Simulation summary

compound, symmetry, system, functional, computed E_g [eV], expt.
PtZrMoSe6, P3m1, -, HISS, 0.00, -
MgZn4SSe4, R3m, -, PBEsol, 1.38, -
C10H10Cl4N2Pt, C2/m, -, mBEEF, 0.92, -
Ta3Ru4Zn, R-3m, -, r²SCAN, 0.00, -
Ta3NbO10, P1, under uniaxial strain of -3% in the [100] direction, evGW0@r²SCAN, 4.55, -
Pb2Sn6Se7S, Cm, -, optPBE-vdW, 0.54, -
GeO2, P21, -, HSE06, 5.41, "GeO2 (rutile, P42/mnm): band gap 4.6 eV"
As2S2Se, R-3m, -, r²SCAN, 0.90, "As2S2Se (amorphous): optical gap 1.79 eV (298 K, photon energy where absorption coefficient is about 8 cm-1, optical transmission)"